Task: estimate the r2SCAN meta-GGA result for PdAgAu14 [Amm2].
Answer: electronic density of states N(E_F) with SO coupling 0.39 per eV per atom

Task: estimate the r2SCAN meta-GGA result for elpasolite F6InKRb2.
Answer: distance to the convex hull 15 meV per atom, cohesive energy 3.98 eV atom⁻¹ and mass per unit volume 3.84 g/cm³

Task: estimate the r2SCAN meta-GGA result for Ir4InSn6 [I-42m].
Answer: absorptive part of the interband relative permittivity at 0.5 eV 50, absorptive part of the interband relative permittivity at 0.75 eV 21, absorptive part of the interband relative permittivity at 1 eV 17, absorptive part of the interband relative permittivity at 1.25 eV 15, absorptive part of the interband relative permittivity at 1.5 eV 15 and absorptive part of the interband relative permittivity at 2 eV 12

Q: What does r2SCAN meta-GGA give for Cs2F3Rb [I4/mmm, No. 139]?
A: The E_form is -2.85 eV atom⁻¹.

Q: What does r2SCAN+rVV10 give for NbOF3 [P-1]?
A: The hole DOS effective mass is 16 mₑ, the N_v at 300 K is 1.6e+21 per cm³ and the E(VB) − E(VB−1) is 0.16 eV.

Q: What does r2SCAN meta-GGA give for H4LiN2O6RbS2 [P-1, No. 2]?
A: The elastic tensor component C24 is -2.5 GPa, the elastic tensor component C25 is -0.8 GPa, the elastic tensor component C26 is -2.5 GPa, the elastic tensor component C34 is -0.4 GPa, the elastic tensor component C35 is -4.1 GPa and the elastic tensor component C36 is -1.5 GPa.

Task: estimate the r2SCAN+U result for F6MoSc [Fm-3m, No. 225].
Answer: rate of change of the band gap with pressure -12.1 meV/GPa, calculated volumetric deformation potential of the energy gap 1.21 eV, calculated dE_g^dir/d ln V 0.92 eV, logarithmic derivative of the magnetic moment with respect to volume 0.06 and bulk modulus −V(∂P/∂V) 101 GPa

Q: What does HSE06 hybrid DFT give for Ba3CeS7 [Imm2]?
A: The calculated band gap is 2.07 eV.

Q: What does r2SCAN meta-GGA give for Pd2ZrSn [P63/mmc]?
A: The n(Sn 5p) per atom summed over filled states is 2.9 and the Sn 5p-band center vs. E_F (occupied states) is -3.35 eV.

Task: estimate the r2SCAN meta-GGA result for ZnGaAl2 [P4/mmm].
Answer: real part of the dielectric constant at a wavelength of 633 nm -58 and optical dielectric constant (imaginary part, 633 nm) 33

Task: estimate the r2SCAN meta-GGA result for LaMg11Pt [C2/m, No. 12].
Answer: average Bader volume of La 29.1 Å^3, average Bader volume of Mg 14.5 Å^3 and average Bader volume of Pt 72.2 Å^3

Task: estimate the r2SCAN meta-GGA result for AlB2-type B2Ho.
Answer: bulk modulus B 175 GPa

Q: What does r2SCAN meta-GGA give for Al3C3Y [P6_3/mmc, No. 194]?
A: The electric field gradient V_zz at Y is -2.40 ×10²¹ V/m² and the asymmetry parameter η of the Y EFG tensor is 0.00.

Task: estimate the r2SCAN meta-GGA result for Al4InLa5 [P4/mmm, No. 123].
Answer: n(In 5p) per atom summed over filled states 1.9, In 5p-band center vs. E_F (occupied states) -1.45 eV, n(Al 3p) per atom summed over filled states 1.9 and Al 3p-band center vs. E_F (occupied states) -1.50 eV

Task: estimate the r2SCAN+rVV10 result for I4K3Rb [P2/c, No. 13].
Answer: minimum potassium–iodine bond distance d_min 3.47 Å and minimum rubidium–iodine bond distance d_min 3.60 Å

Q: What does r2SCAN meta-GGA give for Ca3Ce2NpN6 [C2/m]?
A: The conduction-band density-of-states effective mass is 8.7 mₑ, the conduction band effective density of states N_c at 300 K is 6.4e+20 per cm³, the energy distance to the next-lowest conduction band with the same spin orientation is 0.00 eV, the ΔE from CBM to opposite-spin CBM is 0.08 eV, the hole eff. mass is 7.3 mₑ and the hole DOS effective mass is 7.6 mₑ.